Computed values

1. α-cristobalite SiO2(101) with 4.9 single silanols per nm², etch step (*O)SiF3 + H2O(g) + H2O(g) → *OH + H2O(g) + SiF3(OH)(g) (H2O breaking the last Si-O back bond, with a second H2O as the proton's relay; once the site has reacted with 2 HF), 1.63 nm² cell: rev-vdW-DF2//r2SCAN+rVV10 (remark: r2SCAN+rVV10 missed its lab check on barriers; a higher saddle may lie on the way; the saddle covers only a later part of the step) activation barrier (from the adsorbed state) 1.07 eV, transition-state energy (relative to the separated reactants) -0.33 eV, overall barrier (largest rise from any state to a later one, desorption included) 1.53 eV